formula & system & theory & remark & core-level Cu 2p3/2 binding energy (from the Fermi level, calibrated to one measured line) [eV] & core-level Cu 2p3/2 binding-energy shift (relative to the substrate's own line) [eV] \\
\hline
bare Cu(111) & surface Cu atom (bonded to 9 Cu, and to Cl of the adsorbate; 0.1 Å above the adsorbate-free surface's top heavy atom) beside intact adsorbed HfCp2Cl2, coverage 1.14 per nm² & RPBE ΔSCF on r²SCAN+rVV10 geometries & its lab check passed, but had no case like this & 932.55 & -0.26 \\